Computed values

PBEsol run on rhombohedral CsGeCl3 [R3m], (11-20) facet, 7.7 Å thick finished: ionization potential = 5.83 eV
PBE run on Si-I, (111) facet, 9.4 Å layer with hydrogen surface passivation finished: calculated smallest direct gap = 1.747 eV [experiment: bulk Si (diamond, Fd-3m): smallest direct gap 3.4 eV (approximate)]
WC run on Mn3Pd3SiGe2 [P-62m] finished: magnetic moment = 1.05 μB/atom
PBE+D3(BJ) run on Sb2SeTe2 [P1], O_{i}×, supercell size: 30 atoms, reference: pure elements finished: formation energy = -0.78 eV
PBE run on NiAs-type CrTe, (11-20) facet, 4.0 Å thick finished: magnetic moment = 2.00 μB/atom
r²SCAN run on Hf5TiN6 [P4/mmm] finished: density of states within about 0.4 eV of the Fermi level = 0.322 states/eV per atom
PBE+D3(BJ) run on TiSnS3Te [P3m1], Sb_{Te}, on 1 of 4 sublattice sites finished: lattice constant a = 3.589 Å, lattice constant c = 11.97 Å, mean distance from the doped site to its 3 nearest neighbours = 2.891 Å, change in volume per atom = -0.482 %
PBE run on Zr2Hf4C5N [C2] finished: density = 10.65 g/cm³, mean distance to the nearest neighbour = 2.318 Å, lattice constant a = 5.701 Å, lattice constant b = 9.873 Å, lattice constant c = 5.701 Å, β of the conventional cell = 109.5 °
SevenNet-0+D3(BJ) (machine-learned potential) run on rock-salt CsF [Fm-3m], (110) facet, 10.5 Å thick finished: surface energy = 0.39 J/m2
PBE run on Li2Sn5 [P4/mbm], (100) facet, 5.1 Å thick finished: work function = 3.65 eV
PBEsol run on Ta2C, film with its surfaces parallel to the (11-20) planes, thickness ≈ 8 Å, Hf substituted for the outermost Ta finished: work function = 3.28 eV
PET-MAD-S 1.6 (machine-learned potential) run on alpha-GeTe, (11-20) facet, 16.9 Å thick finished: surface energy = 0.34 J/m2